Calculated properties

When a (110) film of NbRh2Al (about 8 Å thick) is calculated with BEEF-vdW, the workfunction is 4.70 eV.

We ran HSE06 hybrid DFT on the (11$\bar{2}$0) potassium chromite surface (P6$_3$/mmc) (6.1 Å thick) (remark: not the ground state) and found that its net spin moment is 0.75 μ_B/atom.

We ran HSE06 hybrid DFT on Mg$_5$CdSSe$_5$ (P31m) and found that its calculated bandgap energy is 3.36 eV.

We ran r2SCAN+D3(BJ)-ATM on oxygen-site fluorine ($\mathrm{F_{O}}$) in La$_5$Si$_3$O (Fmmm) (1 in every 4 substituted) and found that its energy of substitution is 0.22 eV.